Computed values

rhombohedral scandium chromium oxide (ScCrO2) in #166 / r2SCAN+U / largest atomic moment: 3.07 μB / magnetisation: 0.00 T / lead of parallel spins over the best other order: -278 meV per magnetic atom
orthorhombic nickel molybdenum oxide (NiMo2O6) in #18 / hybrid DFT (HSE06) / largest atomic moment: 1.70 μB / magnetisation: 0.00 T / lead of parallel spins over the best other order: -11 meV per magnetic atom
triclinic rubidium vanadium oxide (RbV2O5) in #1 / r2SCAN+U (remark: the magnetic order is undecided) / largest atomic moment: 1.47 μB / magnetisation: 0.03 T / lead of parallel spins over the best other order: -2 meV per magnetic atom
Tl2CuNiCl6 in I4/m / r2SCAN+U / largest atomic moment: 1.62 μB / magnetisation: 0.00 T / lead of parallel spins over the best other order: -2 meV per magnetic atom
cubic cesium manganese fluoride (CsMn2F6) in #227 / DFT (PBE) / largest atomic moment: 3.76 μB / magnetisation: 0.68 T / size of the spin polarisation at Fermi level: 100 % / lead of parallel spins over the best other order: 29 meV per magnetic atom
tetragonal thallium cobalt iodide (Tl2CoI4) in #121 / DFT (r2SCAN) / largest atomic moment: 2.47 μB / magnetisation: 0.13 T / lead of parallel spins over the best other order: 0.0 meV per magnetic atom
orthorhombic cesium manganese chromium fluoride (CsMnCrF6) in #74 / r2SCAN+U / largest atomic moment: 4.21 μB / magnetisation: 0.00 T / lead of parallel spins over the best other order: -4 meV per magnetic atom
trigonal lanthanum uranium nitride (La2UN2) in #164 / hybrid DFT (HSE06) / largest atomic moment: 1.59 μB / magnetisation: 0.01 T